First-principles data

[r2SCAN+rVV10] hexagonal Ta2GaC(0001) on an orthorhombic Pt2Ge3(100) substrate: work of separation = 4.22 J m⁻², shortest interatomic distance across the interface = 2.63 Å, contact potential difference = 0.531 eV
[r2SCAN+rVV10] Cr(110) coating on antifluorite-structured Li2O(111) (remark: this method failed a lab check: a work of adhesion's change between two substrates): work of separation = 0.590 J m⁻², min(W_sep, 2γ_metal) = 0.588 J m⁻², θc = 144 °
[r2SCAN+rVV10 with HSE06 band edges] cubic YN(100) on top of tetragonal ZrO2(001): VBM of the film relative to the substrate = 2.50 eV, CBM of the film relative to the substrate = -2.13 eV
[r2SCAN+rVV10 with HSE06 band edges] monolayer ZrNBr stacked on monolayer GeS: CBM of the top layer relative to the bottom layer = -1.34 eV
[r2SCAN meta-GGA] Mn4CoNi3Ge4 [Pm]: bulk elastic modulus = 117 GPa
[r2SCAN+rVV10] CsCl-type TmTl(111) on an orthorhombic InS(010) substrate: shortest interatomic distance across the interface = 2.52 Å, interfacial dipole shift = -3.23 eV
[HSE06+SOC] In0.9375Ga0.0625As/In0.125Ga0.875Sb interface, coherently strained to (110)-oriented GaSb: CBM of the second layer relative to the first layer = 0.891 eV, VBM of the first layer relative to the second layer = -0.635 eV, calculated bandgap of the first layer = 0.214 eV, calculated bandgap of the second layer = 0.470 eV
[r2SCAN+rVV10] fcc Pd(100) on a trigonal La2O2S(01-11) substrate: shortest interatomic distance across the interface = 2.11 Å, interfacial dipole shift = 1.94 eV